Q: What does RPBE on rescaled r²SCAN geometries give for the W-F complex (substitutional W and off-center substitutional F on two Mo sites) in cubic Mo (molybdenum) (space group Im-3m, cubic) (supercell of 108 sites, pair distance 3.44 Å, ideal sites 2.73 Å apart, no shared host neighbours, F with 5 neighbouring Mo) (remark: the same calculation in r2SCAN missed its lab check on indium's pairs in Cu and Ag; may include binding to the vacancy beside F)?
A: The pair binding energy (positive when binding is favorable) is -0.049 eV.

Task: estimate the rev-vdW-DF2 result for the SnS2/Ga2S3 heterobilayer with polar α-In2Se3-type Ga2S3 (1×1-on-1×1 heterostructure, misfit strain in the polar layer, its tetrahedral side in contact, its dipole directed toward SnS2) (remark: not checked against measurements; this method probably binds layers somewhat too strongly).
Answer: interlayer BE 16.46 meV Å⁻²

Task: estimate the CCSD(T)//ωB97X-D3(BJ) result for the gas-phase ion-pair formation e⁻ + MgCl(NEtMe) → Mg(NEtMe)⁺ (rearranged) + Cl⁻ + e⁻ (remark: not checked against measurements).
Answer: thermodynamic energy threshold E_thr at 0 K 7.96 eV

Task: estimate the LAK on r²SCAN geometries result for an O atom (bonded to 1 In and 3 Zn; 2.86 Å from the defect) at an O vacancy holding two H (charge +2; as one H on metal and a hydroxyl; the missing O was bonded to 4 Zn; nearest metals Zn at 1.8 Å, Zn at 2.1 Å, Zn at 2.7 Å, Zn at 2.9 Å and Ga at 3.5 Å) in In-Ga-Zn oxide (amorphous, 1:3:6 metal atomic ratio) (remark: such values missed their lab check; a learned potential made the glass; the sign means little, as η is near 1).
Answer: electric quadrupole coupling constant C_Q of the O-17 nucleus 1.84 MHz

Q: What does G0W0@ωB97X-D3(BJ)//ωB97X-D3(BJ) give for gaseous SiF3(NEtMe) (name: (ethylmethylamino)trifluorosilane)?
A: The ionization energy of occupied level 13, counted from the highest, degenerate levels grouped is 18.0 eV and the ionization energy of occupied level 14, counted from the highest, degenerate levels grouped is 19.6 eV.

Q: What does r²SCAN+rVV10 give for a Cl atom (bonded to Si; accepting 2 H bonds from O) of intact adsorbed Si2Cl6 on OH/NH-terminated β-Si3N4(0001) with 6.0 OH nm⁻² and 6.0 NH nm⁻² (surface coverage 0.67 nm⁻²) (remark: the surface is metastable, as it has a lower form; partly dissociated, with a bond stretched by over 18%; a bond of the surface opens)?
A: The Cl-Si bond distance is 2.47 Å, the shortest H···acceptor distance among hydrogen bonds accepted from O is 2.06 Å and the height relative to the topmost heavy atom of the surface before adsorption is 1.6 Å.

Task: estimate the r2SCAN result for an O atom (bonded to 2 Ga and 1 Zn; 1.90 Å from the defect) at interstitial H (charge +1; as a hydroxyl; nearest metals Zn at 2.4 Å, Zn at 2.4 Å, Zn at 2.6 Å, Ga at 2.7 Å and Zn at 2.7 Å) in amorphous gallium-zinc oxide (1:1 Ga:Zn) (remark: such values missed their lab check; a learned potential made the glass; includes a lasting rearrangement of the glass).
Answer: electric quadrupole coupling constant C_Q of the O-17 nucleus 4.80 MHz and electric field gradient asymmetry parameter 0.54

Task: estimate the DD-PBE0 on HSE06 geometries result for substitutional Ga on the Al site next to substitutional Zn on the Al site in wurtzite aluminium nitride (space group P63mc, hexagonal) (charge 0, spin 1/2, about Cs symmetry, nucleus: Zn with 4 N at 1.96 to 2.21 Å, part of the defect, 2.21 Å from the atom with the most spin) (remark: the isotropic part lacks core polarization).
Answer: ⁶⁷Zn isotropic hyperfine interaction A_iso -50.4 MHz and axial hyperfine parameter b(⁶⁷Zn) (where A∥ = a + 2b) 9.05 MHz